Calculated properties

PBE predicts that magnesium metagermanate in R32 (under 2 GPa pressure) has a unit cell dimension a of 5.042 Å, a unit-cell edge length c of 13.46 Å, a ρ$_{calc}$ of 4.873 g/cm3, a nearest-neighbor distance averaged over all atoms of 1.947 Å, a shortest Mg–neighbor distance in the first coordination shell of 1.988 Å and a longest center-to-vertex distance in the Mg coordination polyhedron of 2.190 Å. Experiment gives MgGeO3 (ilmenite, R-3) at ambient pressure a density of 4.97 g/cm³.